C2Cl4N3P in Cmcm (at 1 GPa) was studied in HSE06+D3, where its volume equals 19 Å3/atom.